Simulation summary

PtCuAl [P3m1] was studied in DFT (PBEsol), where its min. optical phonon freq. at Γ (imag. as negative) equals 86.53 1/cm.
Within SevenNet-0 (machine-learned potential), TiTaRu2 [Fm-3m, #225] (at 3 GPa) is found to have a min. optical phonon freq. at Γ (imag. as negative) of 77.42 1/cm.